PBEsol on HSE06 geometries gives S on O's site next to Ta on Hf's site in monoclinic HfO2 [P21/c] (charge 0, spin 1/2, on the O site with 3 Hf at a mean 2.08 Å, about C1 symmetry) a total hafnium spin population of 0.15 electrons, a total oxygen spin population of 0.27 electrons, a total sulfur spin population of 0.04 electrons and a total tantalum spin population of 0.54 electrons.
rev-vdW-DF2//r2SCAN+rVV10 predicts that the reaction Mg(C5H5)2(g) → MgC5H5* + C5H5* (dissociative adsorption; MgC5H5 goes to the Ga atom and C5H5 to the As atom) at two top atoms that face each other across a trough (bare Ga and bare As) on adsorbate-free GaAs(110) (1.35 nm² cell) (remark: r2SCAN+rVV10 missed its lab check on barriers; a lower path may exist) has an E_a from an intermediate of 2.04 eV, an E_TS − E(separated reactants) of 1.25 eV, an activation energy of the reverse reaction of 0.44 eV and an effective energy barrier (largest climb from any state to any later state on the path) of 2.04 eV.
PBEsol on rescaled r2SCAN geometries predicts that He trapped at a vacancy of Si in CoSi [P213] (He next to 7 Co and 6 Si, including the vacancy's formation, He taken from He gas, removed Si referred to the pure element) (remark: not checked against measurements) has a dissolution energy neglecting zero-point vibrations of 5.05 eV and a dissolution energy with r2SCAN zero-point correction of 5.15 eV.
HSE06 on r2SCAN+rVV10 geometries predicts that P21/c monoclinic Hf0.5Zr0.5O2 with 3.12% Al and 3.12% Gd cation-site substitution and 1.56% compensating O-site vacancies (stress-free, one quasi-random Hf15Zr15AlGdO63 cell) (remark: not checked against measurements; 4f levels left out) has a calculated energy gap (counting any defect levels) of 5.4 eV.
rev-vdW-DF2 gives CF2C(O)CC(CF3)O* → CF3C(O)CC(CF)O* + F* on Al/Cu-terminated θ-CuAl2(101) (remark: this method missed its lab check; the surface itself rearranges) an activation barrier relative to the adsorbed reactant of 0.51 eV.
PBEsol ΔSCF on r2SCAN+rVV10 geometries predicts that an N atom (in C4H12N, which has no bond to the surface; bonded to 2 H and 2 C; donating 2 H bonds to O) of reacted HNEt2 (turned into C4H12N (with H from the slab, with no bond to the surface)) on alpha-quartz SiO2(0001) bearing 9.7 geminal silanol groups per square nanometer (coverage 0.70 per nm²) (remark: not checked against measurements; other products may be lower) has a core-level N 1s binding-energy shift (relative to N bonded to H and 2 C in gaseous HNEt2) of 2.16 eV.
r2SCAN+rVV10 on rev-vdW-DF2 geometries predicts that an ordered monolayer of the thiol C11H24OS (R-SH → RS* + H*, R = 11-hydroxyundecyl, H* on a surface anion) on unpassivated (10-10) face of wurtzite ZnO (2.98 molecules per nm², 1 per cell) (remark: this kind of calculation missed its lab check; such changes were mostly too negative) has a surface-dipole contribution to the work function change on coating (vacuum-level step, no band bending) of -1.69 eV.
DFT-r2SCAN gives a Ga atom (bonded to 4 O; 3.69 Å from the defect) at interstitial H (charge -1; as a hydroxyl; nearest metals Ga at 2.3 Å, Zn at 2.6 Å, Ga at 2.6 Å, In at 2.8 Å and Zn at 2.9 Å) in In-Ga-Zn oxide (amorphous, 1:4:1 metal atomic ratio) (remark: such values missed their lab check; a learned potential made the glass; metals trap two of the electrons, and in HSE06 such forms are almost never as stable as charge +1; includes a lasting rearrangement of the glass) a ⁷¹Ga quadrupole coupling constant (C_Q) of 16.5 MHz and an asymmetry parameter η of the electric field gradient tensor of 0.69.
PBEsol ΔSCF on r2SCAN geometries gives a complex of a missing O atom and a substitutional N impurity at the O site in rhombohedral LaAlO3 [R-3c, No. 167] (charge -1, atom: O with 2 Al at 1.88 to 1.92 Å and 4 La at 2.52 to 2.81 Å, 2.7 Å from the defect) (remark: such values missed their lab check) an O 1s BE shift vs. pristine crystal of -0.21 eV.
r2SCAN+rVV10 + transition-state theory with a kT/h prefactor gives near-interface oxygen vacancy in a-HfO2/a-SiO2, structural model 2 (5.3 Å into the amorphous SiO2 from interface 1, total charge 0, reaction: Si-Si + H2O → Si-OH + H-Si) (remark: one path at one site in one model; not checked against measurements) a log10(k_f/s⁻¹) with zero-point energy correction at 125 °C of 2.0, a log10(k_f/s⁻¹) with zero-point energy correction at 400 °C of 6.7, a log10(k_reverse [s⁻¹]) at 125 °C, incl. ZPE of -21.8 and a log10(k_reverse [s⁻¹]) at 400 °C, incl. ZPE of -7.4.
BEEF-vdW on rev-vdW-DF2 geometries predicts that an ordered monolayer of the carboxylic acid C7HF5O2 (R-COOH → RCOO* + H*, R = pentafluorophenyl, H* on a surface anion) on bare monoclinic ZrO2(-111) substrate (3.38 molecules per nm², 3 per cell) (remark: this kind of calculation missed its lab check; such changes were mostly too negative) has a surface-dipole contribution to the work function change on coating (vacuum-level step, no band bending) of 0.00 eV.
DFT-HSE06 gives a complex of a substitutional Si impurity at the Al site and a substitutional O impurity at the N site in w-AlN (charge -1, spin 1/2, about Cs symmetry, nucleus: Si with 3 N at 1.83 to 1.96 Å, part of the defect and with the most spin) (remark: the isotropic part lacks core polarization) an isotropic ²⁹Si hyperfine parameter A_iso of 134 MHz and a ²⁹Si anisotropic hyperfine parameter b (with A∥ = a + 2b) of -26.1 MHz.